Computed values

1. Na2HgSn in Cmcm, temperature: 300, doping: 20: r2SCAN with spin-orbit coupling transport effective mass of electrons for n = 10²⁰ cm⁻³ at 300 K 0.38 m_0, conductivity effective mass at a hole concentration of 10²⁰ cm⁻³ and 300 K 0.32 m_0